{"compound": "α-cristobalite SiO2(101) surface with 4.9 single silanol groups/nm²", "system": "reaction In-O-H* + GaMe3 → In-O-GaMe2* + CH4 (next cycle's ligand exchange; following O-H* + InMe3 → O-InMe2* + CH4 and then O-InMe2* + H2O → O-InMe(OH)* + CH4 and then O-InMe(OH)* + H2O → O-In(OH)2* + CH4; the grafted In is bonded to one O and one OH of the surface), A_cell = 1.63 nm²", "method": "r²SCAN+rVV10", "remark": "the starting surface has a lower form", "vacuum-referenced highest occupied level of the unreacted slab [eV]": -7.62, "energy of the slab's lowest unoccupied state relative to the vacuum level before reaction [eV]": -2.60, "slab HOMO energy vs. vacuum after reaction (any gas-phase product removed) [eV]": -6.09, "energy of the slab's lowest unoccupied state relative to the vacuum level after reaction and removal of any gas-phase product [eV]": -2.41}